Calculated properties

We ran r2SCAN on Y3Co2B2N3 (I4/mmm) and found that its formation energy is -0.94 eV/atom.

When CaTiFe4P4 (P4/mmm) is calculated with r2SCAN+rVV10, the formation energy is -0.69 eV/atom.

We ran r2SCAN+rVV10 on Mg2ZnSb2 (P3m1) and found that its formation energy is -0.33 eV/atom.

We ran HSEsol on CaCuScS3 (P2_1/m) and found that its formation energy is -1.78 eV/atom.

When Rb3Ni3PtO8 (R-3c) is calculated with r2SCAN+U, the formation energy is -1.18 eV/atom.

When MgFe4TiO8 (C2/m) is calculated with r2SCAN+U, the formation energy is -2.18 eV/atom.

When Mn4Co4N (I4/mmm) is calculated with r2SCAN, the formation energy is -0.16 eV/atom.

We ran r2SCAN on SrMg(CO3)2 (R-3c) and found that its formation energy is -2.33 eV/atom.

When NaBaPb6 (P4/mmm) is calculated with r2SCAN+rVV10, the formation energy is -0.30 eV/atom.

We ran PBE on YPd2Al3 (P6/mmm) and found that its formation energy is -0.86 eV/atom.

When K2LiMgH6 (Fm-3m) is calculated with r2SCAN, the formation energy is -0.13 eV/atom.

When Ti2C3 (I-43d) is calculated with PBE, the formation energy is -0.13 eV/atom.